Calculated properties

Boltzmann equation in r2SCAN+rVV10 gives HgCd2ZnSe4 (I-42m, #121) (temperature: 400) a mean lattice thermal conductivity at 400 K by the Boltzmann equation in r2SCAN of 0.99 W/(m K), a lattice thermal conductivity in its worst direction at 400 K by the Boltzmann equation in r2SCAN of 0.98 W/(m K), a ratio of the best direction's lattice thermal conductivity to the worst's at 400 K by the Boltzmann equation in r2SCAN of 1.02, a mean width of the phonons, as a share of their frequency, at 400 K by the Boltzmann equation in r2SCAN of 5.27 % and a share of the lattice thermal conductivity that is tunnelling between modes at 400 K by the Boltzmann equation in r2SCAN of 12.85 %. r2SCANh predicts that La2Bi2Ti3O12 (Aea2, #41) has an electronic permittivity of 5.37, a lowest optical vibration at Γ of -121 cm⁻¹ and a highest vibration at Γ, with the longitudinal shift of 866 cm⁻¹. Boltzmann equation in PET-MAD, on a structure that the potential relaxed and DFT didn't predicts that W2Ir2InGa (P-4m2) (temperature: 300) has a mean lattice thermal conductivity at 300 K by the Boltzmann equation in a learned potential of 8.94 W/(m K), a lattice thermal conductivity in its best direction at 300 K by the Boltzmann equation in a learned potential of 9.26 W/(m K), a lattice thermal conductivity in its worst direction at 300 K by the Boltzmann equation in a learned potential of 8.28 W/(m K), a ratio of the best direction's lattice thermal conductivity to the worst's at 300 K by the Boltzmann equation in a learned potential of 1.12, a mean lattice thermal conductivity with one isotope of each element at 300 K by the Boltzmann equation in a learned potential of 8.97 W/(m K) and a mean width of the phonons, as a share of their frequency, at 300 K by the Boltzmann equation in a learned potential of 0.88 %. r2SCAN predicts that BeAl2GeN4 (Pmn21, #31) has a density of 4.04 g/cm³, an energy above competing phases of 22 meV/atom and a cohesive energy of 5.43 eV/atom. the Bethe-Salpeter equation for an X-ray absorption spectrum (on r2SCAN's bands) gives (NF3)(CF4) (Cm, #8) a cross-section at the first peak of the N K edge by the Bethe-Salpeter equation of 24.14 Mb. r2SCAN+rVV10 gives CdTe (P42/mnm, #136) a net magnetic moment of 0.00 μB/atom. r2SCAN+rVV10 predicts that MgSb2I2 (P-3m1, #164) has a net magnetic moment of 0.00 μB/atom. r2SCAN+U gives La12Cu6O25 (C2) a net magnetic moment of 0.00 μB/atom. Boltzmann transport with scattering in proportion to the density of states (r2SCAN's bands fitted to HSE06's, with spin-orbit coupling) gives CsNaSn2Sb2 (P3m1, #156) (temperature: 600, bands: hse06) a Seebeck coefficient without doping at 600 K, with scattering in proportion to the density of states of 243 μV/K. DD-r2SCANH with spin-orbit coupling predicts that InGe2P (Pmn21, #31) has a calculated band gap of 0.92 eV. r2SCAN predicts that GaAlO3 (Pna21) has a formation energy of -2.68 eV/atom. r2SCAN+rVV10 predicts that SiTeS (P21/c) has a density of 3.57 g/cm³, an energy above competing phases of 28 meV/atom and a cohesive energy of 3.86 eV/atom. r2SCAN gives Sr2Th5V8O32 (P-4) a shear modulus of 49 GPa and a Young's modulus of 131 GPa. Boltzmann transport with scattering in proportion to the density of states (r2SCAN's bands fitted to HSE06's, with spin-orbit coupling) predicts that TiO2 (R-3, #148) (temperature: 600, bands: hse06, doping: 21) has a Seebeck coefficient with 10²¹ electrons per cm³ at 600 K, with scattering in proportion to the density of states of -65 μV/K and a Seebeck coefficient with 10²¹ holes per cm³ at 600 K, with scattering in proportion to the density of states of 201 μV/K. Eliashberg theory (on r2SCAN's linear response, with PBEsol's spin-orbit correction) gives Sr2Rh4IrB4 (Fmmm, #69) (spin-orbit: if heavy) a superconducting temperature by isotropic Eliashberg theory of 4.2 K, a superconducting temperature by anisotropic Eliashberg theory in r2SCAN, with any correction for spin-orbit coupling of 6.7 K, an electron-phonon coupling λ of 0.59, a logarithmic mean energy of the phonons that couple in r2SCAN, with any correction for spin-orbit coupling of 27.7 meV, a Sommerfeld coefficient γ in r2SCAN, with any correction for spin-orbit coupling of 17.66 mJ/(mol K²) and a London penetration depth without defects in r2SCAN, with any correction for spin-orbit coupling of 74 nm. r2SCAN predicts that Au10Ga2Al33N35 (P3m1) has a volume of 11.4 Å³/atom. HSE06 predicts that Ge4Se3 (P-31m, #162) has a calculated band gap of 0.87 eV. r2SCAN+rVV10 predicts that a (1 0 -2)-oriented PoSe3 surface (P21/m, #11) (remark: perhaps lowered by a distortion) has a surface energy of 0.19 J/m2. r2SCAN predicts that ScGeTe3 (R-3, #148) has a calculated least direct gap of 1.23 eV. HSE06 gives Cu2CdTiSe4 (I-42m, #121) a formation energy of -0.72 eV/atom. HSE06 with spin-orbit coupling gives Si2Se3 (P-31m) an excess of the least direct gap over the band gap by HSE06 with spin-orbit coupling of 0.25 eV and a narrowing of HSE06's band gap by spin-orbit coupling of 0.06 eV. r2SCAN+U+rVV10 predicts that Ta2VO6 (P42/mnm) has a shear modulus of 91 GPa and a Young's modulus of 240 GPa. HSE06, on the structure from r2SCAN+U, of the electrons alone, at long wavelengths gives FeNbO4 (P-421m) a refractive index of 2.391 and a birefringence of 0.107. r2SCAN+rVV10 gives a (0 1 0)-oriented CdZnSb4 surface (F222, #22) (remark: may be polar) a surface energy of 0.60 J/m2.